DFT results

1. Pb2CdSeTe2 (space group C2/m), (110) surface, 4.2 Å film: hybrid DFT (HSE06) surface energy 0.18 J/m2
2. Ta2AgAl3 intermetallic (space group P63/mmc), (10-10) face, 4.5 Å film: DFT-PBEsol surface energy 2.21 J/m2
3. ordered Cs0.8K0.2H (space group R-3m), (11-20) face, 4.3 Å film: GAM (remark: doubtful: it includes the strain energy of another functional's geometry) surface energy 0.18 J/m2
4. BaNiSi (barium nickel silicide) (space group P4/nmm), (100) face, 4.0 Å film: DFT-PBEsol surface energy 0.87 J/m2
5. NbMo6 intermetallic (space group R-3m), (0001) face, 6.4 Å film: DFT (LDA) (remark: doubtful: it includes the strain energy of another functional's geometry) surface energy 3.81 J/m2
6. Sc4PdIn3 intermetallic (space group P4/mmm), (110) face, 4.6 Å film: DFT (r2SCAN) surface energy 1.10 J/m2
7. LaCuS2 (lanthanum copper sulfide) (space group P3m1), (11-20) face, 10.1 Å film: DFT (LDA) (remark: doubtful: it includes the strain energy of another functional's geometry) surface energy 0.66 J/m2
8. Ca3MgIn4 intermetallic (space group P4/mmm), (110) face, 13.1 Å film: DFT (r2SCAN) (remark: doubtful: the cell's symmetry or starting geometry may have kept it from a lower structure) surface energy 0.61 J/m2
9. L21 MnRh2Al, (110) face, 4.2 Å film: hybrid DFT (HSE06) (remark: doubtful: it includes the strain energy of another functional's geometry) surface energy 2.04 J/m2
10. YSc2N3 (yttrium scandium nitride) (space group P4/nmm), (100) face, 9.8 Å film: DFT-PBEsol surface energy 2.38 J/m2
11. Mn3Ru2CoAs3 (space group Amm2), (010) surface, 22.0 Å film: DFT (r2SCAN) surface energy 1.50 J/m2
12. Co5Cu2 intermetallic (space group Immm), (100) face, 4.9 Å film: DFT-PBEsol surface energy 2.58 J/m2